Simulation summary

With r²SCAN, we obtain for barium replacing indium in ordered In0.25Al0.75P (P-43m) (an ordered alloy) (remark: this charge state isn't settled) a dNN(Ba–P) at q = +2 of 2.97 Å and a barium displacement from the lattice site in the +2 charge state of 0.87 Å.